## NiZnGa2 (space group P-3m1), (10-10) surface, 6.7 Å film
GGA-PBEsol results
work function: 4.25 eV

## Pb, thin (0001)-oriented layer, t ≈ 12 Å, outermost Pb atoms replaced with Ge
MS2 results
density of states within about 0.2 eV of the Fermi level: 0.463 states/eV per atom

## Au2BiSbTe4 (space group P1)
GGA-PBE results
lattice constant a: 4.690 Å
lattice constant b: 7.699 Å
lattice constant c: 14.68 Å

## Mo2S3Se (space group P3m1)
rev-vdW-DF2 results
lattice constant a: 3.200 Å
lattice constant c: 12.51 Å

## Bi3SbS2Te4 (space group Cm), (010) surface, 4.2 Å film
DFT-LDA results
surface energy: 0.36 J/m2

## Al3V3N8 (space group R3), C substituting for N (next to 3 Al), 12.5% C
revTPSS results
remark: doubtful
net spin moment of the cell: 0.002 μB
largest spin moment on one atom: 0.001 μB

## LiPd2Sn (space group Fm-3m), (1 1 0) surface, d_slab = 6.7 Å
r2SCAN meta-GGA results
remark: doubtful
density of states within about 0.2 eV of the Fermi level: 0.460 states/eV per atom

## TaWMo2Se8 (space group P3m1)
optB88-vdW results
density of states within about 0.4 eV of the Fermi level: 0.196 states/eV per atom

## CoFe, thin (110)-oriented layer, t ≈ 10 Å, outermost Fe atoms replaced with Al
GGA-PBE results
work function: 4.67 eV

## Pt2Bi3Sb (space group R-3)
r2SCAN meta-GGA results
density of states within about 0.4 eV of the Fermi level: 0.286 states/eV per atom

## Ga5PAs4 (space group R3m)
GGA-PBE results
mean electron mass: 0.03 m_e

## Al5PAs4 (space group Cm), neutral Al monovacancy (site 4 of 5), cell size N_atoms = 30
GGA-PBE results
largest spin moment on one atom: 0.116 μB